Computed values

- C-type Y2O3, Co replacing Y (CoY), 6-fold O-coordinated Y site, mean distance 2.28 Å, total magnetic moment 6 μB for q = +2 and 5 μB for q = +1, metastable configuration for q = +1: HSE06 (remark: the same atoms are lower as another defect; the spin is unsure; a lower electronic state was found; such values missed their lab check) relaxation energy in charge state +2, from the equilibrium geometry of charge state +1 0.97 eV, dimensionless Huang–Rhys coupling constant S for the defect relaxing in charge state +2 from its charge +1 geometry 25, effective mode energy in charge state +2, one-dimensional +2/+1 configuration coordinate 31 meV, relaxation energy in charge state +1, from the equilibrium geometry of charge state +2 1.23 eV, dimensionless Huang–Rhys coupling constant S for the defect relaxing in charge state +1 from its charge +2 geometry 30, effective mode energy in charge state +1, one-dimensional +2/+1 configuration coordinate 35 meV
- non-crystalline Ga-Zn oxide of metal composition Ga:Zn = 1:1, O atom (bonded to 2 Ga and 2 Zn; 3.02 Å from the defect) at an O vacancy (charge +2; the missing O was bonded to 4 Zn; nearest metals Zn at 2.3 Å, Zn at 2.5 Å, Zn at 2.7 Å, Zn at 2.7 Å and Ga at 3.3 Å): LAK on r2SCAN geometries (remark: such values missed their lab check; a learned potential made the glass) oxygen-17 quadrupolar coupling C_Q 2.47 MHz
- zincite (ZnO), S-vacancy pair (SO–VZn), charge -2, Cs symmetry, local vibrational mode: the 2nd highest of 4 found about its light atoms, in a phonon gap: RPBE at r2SCAN's lattice (remark: its lab check passed, but had no case like this) harmonic frequency 353 cm^-1
- Zn_2 on clean rutile TiO2(110), lowest-energy isomer identified, without surface reaction: r2SCAN+rVV10 (remark: this method missed its lab check; depends on the slab's thickness) per-atom dissociation energy of the supported cluster into isolated adatoms 0.51 eV, single-atom removal energy, referenced to an isolated adatom on the surface 1.02 eV, energy per atom relative to the bulk metal 0.78 eV, per-atom atomization energy of the supported cluster, to free atoms and the bare surface 0.90 eV
- bond-breaking step CH3CNC(CH)CH2* → CH2C(CH)N* + CH3C* on the Al/Cu-terminated (101) slab of θ-CuAl2: harmonic transition-state theory on r2SCAN+rVV10//rev-vdW-DF2 (remark: the same calculation in rev-vdW-DF2 missed its lab check on barriers; the surface itself rearranges) decadic logarithm of the forward rate coefficient in s⁻¹ at 200 °C 3.7, decadic logarithm of the forward rate coefficient in s⁻¹ at 300 °C 5.2, decadic logarithm of the forward rate coefficient in s⁻¹ at 400 °C 6.3
- HfZrO4 (Pc), Sc on Hf's site next to a vacancy of O, on the O site with 2 Hf + 2 Zr neighbours at a mean 2.19 Å, net spin 1 μB at charge -2 and 0 μB at charge -3, in a metastable form at charge -3: r²SCAN (remark: the pair isn't bound at some charges; one charge would lose its carrier to a band; from an extrapolated curve; such values missed their lab check) relaxation energy in charge state -3, from the equilibrium geometry of charge state -2 0.51 eV, dimensionless Huang–Rhys coupling constant S for the defect relaxing in charge state -3 from its charge -2 geometry 12
- (0001)-oriented β-Si3N4 with 6.0 NH2 and 6.0 NH surface species per nm², band of the rock of CH3 bonded to Si (mixed with the bend of NH bonded to two Si; the 3rd highest in wavenumber of 3 such; one mode per cell) at the reacting site after the step N-H* + SiMe3Cl → N-SiMe3* + HCl, in-plane cell area of 1.5 nm²: r2SCAN+rVV10 (remark: such values missed their lab check in r2SCAN+rVV10; the product may have lower forms; less sure, as it couples to atoms that were held) harmonic vibrational frequency 667 cm^-1, ω_harm (D in place of H) 500 cm^-1
- gaseous Cu(nacnac)(OH2), name: aqua(N,N'-dimethyl-2,4-pentanediiminato)copper: PBE0-D3(BJ)//ωB97X-D3(BJ) (remark: not checked against measurements; the ion is at best metastable) vertical photodetachment energy of the anion (loosely associated fragments) 0.49 eV
- galena (PbS) (Fm-3m, no. 225), interstitial C atom (C_i): HSE06 d_min(C–S), q = +4 1.71 Å, d_min(C–S), q = +3 1.77 Å, d_min(C–S), q = 0 1.67 Å, d_min(C–S), q = -1 1.70 Å, d_min(C–S), q = -2 1.74 Å
- V_Ge near the SiO2/Si0.5Ge0.5(001) interface with Si0.5Ge0.5 coherently strained to Si, at a depth of 6.2 Å in the Si0.5Ge0.5 from interface 2, with 2 Ge + 2 Si as nearest neighbors: TASK (remark: one site in one model; not converged with the cell's size; the same calculation in HSE06 missed its lab check) 0/-1 trap level above the Si0.5Ge0.5 valence band edge 0.08 eV, -1/-2 trap level above the Si0.5Ge0.5 valence band edge 0.33 eV
- C (Fd-3m), interstitial Na, charge -1, no free-carrier scattering: HSE06 (partly with r2SCAN force constants) + T-matrix and Boltzmann transport (remark: the same calculation in r2SCAN missed its lab check on dopants that give free carriers; rough, as it's largely extrapolated to long waves; from a small supercell, whose images affect the defect strongly) lattice part of the thermal conductivity at 300 K with 1 × 10²¹ defects per cm³ 208 W/m·K
- solid Bi(C9H18NSe2)3 (C9H18NSe2 has SMILES CCCCN(CCCC)C(=[Se])[Se-]), molecular crystal, space group P-1, 4 formula units per primitive cell, an ordered model of a disordered crystal: r2SCAN-D4//rev-vdW-DF2 (remark: the same calculation in rev-vdW-DF2 missed its lab check on differences between like compounds) energy of sublimation in the static-lattice approximation 243.1 kJ mol⁻¹, ΔH_sub(298 K) estimated as ΔE_static − 2RT 238.1 kJ mol⁻¹, D4 dispersion correction to the static sublimation energy 157.7 kJ mol⁻¹
- plasma-free ALD of Ir metal on Ir(111) by successive pulses of Ir(CH2CHCH2)(CO)3, NH3 and H2, doses: 10 Pa for 2 s then 100 Pa for 10 s then 100 Pa for 10 s, with 5 s purges: a mean-field microkinetic model on r2SCAN+rVV10//rev-vdW-DF2 (worse than guessing on published processes) (remark: this model missed its lab check; the model has no sink for the precursor's carbon, so any that stays limits growth; self-limited growth) net number of Ir atoms deposited per unit area per cycle at 100 °C 0.77 atoms/nm²
- Pca2₁ HfO2 with 6.25% Y on cation sites, compensated by vacancies on 1.56% of O sites, coherent with the (111) plane of the polar phase at -2% biaxial strain, in its own most stable orientation, one SQS supercell (Hf30Y2O63): r2SCAN+rVV10 cell volume normalised by the number of cation sites 32.78 Å^3, (σxx + σyy)/2 with z along the plane normal, tensile positive -8.0 GPa
- gaseous HfCpCl, name: chloro(cyclopentadienyl)hafnium: binary-encounter-Bethe (BEB) theory on G0W0 levels//ωB97X-D3(BJ) (remark: not checked against measurements; a ground state's spin is unsure; spin-contaminated) total cross section for ionization by electron impact at 50 eV 20.5 Å², total cross section for ionization by electron impact at 70 eV 21.0 Å², total cross section for ionization by electron impact at 100 eV 20.0 Å², total cross section for ionization by electron impact at 200 eV 15.4 Å², total cross section for ionization by electron impact at 500 eV 8.83 Å², total cross section for ionization by electron impact at 1000 eV 5.31 Å²
- (101)-oriented α-cristobalite SiO2 with 4.9 × 10¹⁴ surface OCH3 groups/cm², C atom (in C6H6N; bonded to H and 2 C; one of 5 alike) of reacted aniline (split into C7H9N (with CH3 from the slab, with no bond to the surface) and H (on O)), adsorbate coverage of 0.61 per nm²: HSE06 ΔSCF on r2SCAN+rVV10 geometries (remark: not checked against measurements; other products may be lower) core-level C 1s binding-energy shift relative to C bonded to H and 2 C in gaseous aniline, a mean over 5 such atoms -0.84 eV